{"compound": "GaAlP2", "space_group": "P3m1", "system": "(11-20) surface, 7.8 Å film", "method": "r2SCAN meta-GGA", "remark": "doubtful: it includes the strain energy of another functional's geometry", "E_surf [J m⁻²]": 0.86}